monoclinic ZrO2 (P21/c), Ta on Zr's site next to interstitial H, charge -1, spin 1/2, about C1 symmetry, nucleus: Ta with 1 H at 1.81 Å and 7 O at 2.07 to 2.32 Å, part of the defect and with the most spin by DD-PBE0 on HSE06 geometries (remark: transition-metal guests' couplings missed their lab check; the orbital term is left out, and may be large; the isotropic part lacks core polarization) -> axial component b of the ¹⁸¹Ta hyperfine tensor (A∥ = A_iso + 2b) -66.6 MHz
monoclinic hafnium(IV) oxide (P21/c), substitutional Ta on the Hf site next to substitutional Lu on the Hf site, charge +1, spin 1/2, about C1 symmetry, nucleus: Ta with 7 O at 1.91 to 2.21 Å, part of the defect, 3.71 Å from the atom with the most spin by r2SCAN on HSE06 geometries (remark: transition-metal guests' couplings missed their lab check; the isotropic part lacks core polarization; in a test radical the isotropic part was over 25% off the all-electron value) -> axial component b of the ¹⁸¹Ta hyperfine tensor (A∥ = A_iso + 2b) 0.09 MHz
HfZrO4 (hafnium zirconate) (Pc), substitutional Ta on the Hf site next to substitutional La on the Hf site, polar orthorhombic phase, Hf and Zr in alternate (001) planes, charge +1, spin 1/2, about C1 symmetry, nucleus: Ta with 7 O at 1.87 to 2.27 Å, part of the defect, 3.75 Å from the atom with the most spin by DD-PBE0 on HSE06 geometries (remark: transition-metal guests' couplings missed their lab check; a lower, rearranged state exists; the isotropic part lacks core polarization) -> axial component b of the ¹⁸¹Ta hyperfine tensor (A∥ = A_iso + 2b) -0.12 MHz